At the r2SCAN+U+V (U and V by linear response) level, RbCu2TaO5 (space group P4/mmm) (element: Cu) shows a r2SCAN+U+V max. site moment of 0.71 μB.
At the r2SCAN+rVV10 level, PdSnI6 (space group R3) shows a calculated VBM–CBM gap of 0.06 eV.
At the r2SCAN+D4 level, HgAl2Te2Cl4 (space group P21) shows an atomic volume of 29.9 Å3/atom.
According to r2SCAN, SrNi2AlO6 (space group C2/m) has a calculated VBM–CBM gap of 0.00 eV.
At the r2SCAN level, Zr4NiPt (space group I422) shows a total magnetic moment per atom of 0.00 μB/atom.
According to r2SCAN, LaMn2SiP (space group I4mm) has a largest site-resolved magnetic moment of 3.45 μB, a saturation magnetization of 0.00 T, a magnitude of the spin polarisation P at the Fermi energy of 0.0 % and an energy gain of the FM state over the most stable alternative spin configuration of -150.7 meV per magnetic atom.
According to PBE, Ba3(BO3)P (space group P63/mmc) has a total magnetic moment per atom of 0.00 μB/atom.
At the r2SCAN level, MgFeO3 (space group R3) shows a total magnetic moment per atom of 0.20 μB/atom.
According to r2SCAN, Ni2Te3 (space group P63/mmc) has a bulk modulus B of 42 GPa.
At the PBE level, CsMnPt2 (space group I-42d) shows an atomic volume of 28.1 Å3/atom.
According to r2SCAN+U, SrCrSi2O6 (space group P4/m) has an atomic volume of 14.1 Å3/atom.
According to r2SCAN+rVV10, PrMgPb7 (space group F-43m) has an atomic volume of 30.3 Å3/atom.